[DFT (r2SCAN)] TiPt3Zn2 [P-3m1]: Re(ε) at 633 nm = -3.7, optical dielectric constant (imaginary part, 633 nm) = 15
[DFT (r2SCAN)] Pt2NiAl [P4/mmm]: Re(ε) at 633 nm = -1.2, optical dielectric constant (imaginary part, 633 nm) = 37
[DFT (r2SCAN)] Mg2Zr2Pt3 [R3m]: Re(ε) at 633 nm = -1.2, optical dielectric constant (imaginary part, 633 nm) = 16
[DFT (r2SCAN)] NiPt2Au [P4/mmm]: Re(ε) at 633 nm = -14, optical dielectric constant (imaginary part, 633 nm) = 22
[DFT (r2SCAN)] CaSc2MgZn4 [R-3m]: Re(ε) at 633 nm = -1.0, optical dielectric constant (imaginary part, 633 nm) = 15
[DFT (r2SCAN)] Mg4TiNb3N8 [R-3m, no. 166]: Re(ε) at 633 nm = 5.1, optical dielectric constant (imaginary part, 633 nm) = 0.69
[DFT (r2SCAN)] MnNiRuSi [F-43m]: Re(ε) at 633 nm = 9.9, optical dielectric constant (imaginary part, 633 nm) = 21
[DFT (r2SCAN)] CaMg5Pd6 [P2/m, no. 10]: Re(ε) at 633 nm = -8.8, optical dielectric constant (imaginary part, 633 nm) = 10
[DFT (r2SCAN)] MgGa8 [I4/mmm]: Re(ε) at 633 nm = -58, optical dielectric constant (imaginary part, 633 nm) = 22
[DFT (r2SCAN)] Ca2AuGa3 [Fmmm, no. 69]: Re(ε) at 633 nm = -1.9, optical dielectric constant (imaginary part, 633 nm) = 18
[DFT (r2SCAN)] stannite Cu2HgSnSe4 [I-42m]: Re(ε) at 633 nm = 6.8, optical dielectric constant (imaginary part, 633 nm) = 5.9
[DFT (r2SCAN)] Na2BaCd2Sn2 [R-3m, no. 166]: Re(ε) at 633 nm = 7.7, optical dielectric constant (imaginary part, 633 nm) = 16
[DFT (r2SCAN)] Zr5BN4 [I4/m, no. 87]: Re(ε) at 633 nm = -2.4, optical dielectric constant (imaginary part, 633 nm) = 5.2
[DFT (r2SCAN)] Zr6C2NS3 [C2/m]: Re(ε) at 633 nm = 3.4, optical dielectric constant (imaginary part, 633 nm) = 8.7
[DFT (r2SCAN)] LaY2Mg6 [P6/mmm]: Re(ε) at 633 nm = -11, optical dielectric constant (imaginary part, 633 nm) = 17
[DFT (r2SCAN)] Cu5Al [Amm2]: Re(ε) at 633 nm = -16, optical dielectric constant (imaginary part, 633 nm) = 11
[DFT (r2SCAN)] EuAg2Si2 [I4/mmm, no. 139]: Re(ε) at 633 nm = 1.5, optical dielectric constant (imaginary part, 633 nm) = 13
[DFT (r2SCAN)] CaCuZn [Pmma]: Re(ε) at 633 nm = -12, optical dielectric constant (imaginary part, 633 nm) = 6.1
[DFT (r2SCAN)] dysprosium disulfide [P4/nmm, no. 129]: Re(ε) at 633 nm = -0.45, optical dielectric constant (imaginary part, 633 nm) = 1.3
[DFT (r2SCAN)] RhZn2 [Fddd, no. 70]: Re(ε) at 633 nm = 0.48, optical dielectric constant (imaginary part, 633 nm) = 22
[DFT (r2SCAN)] Mn2Ni9Zn [P4/mmm, no. 123]: Re(ε) at 633 nm = -4.8, optical dielectric constant (imaginary part, 633 nm) = 29
[r2SCAN+rVV10] diantimony tritelluride [Fdd2, no. 43]: Re(ε) at 633 nm = 1.4, optical dielectric constant (imaginary part, 633 nm) = 36
[DFT (r2SCAN)] Sc4Zn3Ga [R-3m, no. 166]: Re(ε) at 633 nm = 1.7, optical dielectric constant (imaginary part, 633 nm) = 21
[DFT (r2SCAN)] BaPd4Sn2 [I4/mcm, no. 140]: Re(ε) at 633 nm = -5.3, optical dielectric constant (imaginary part, 633 nm) = 11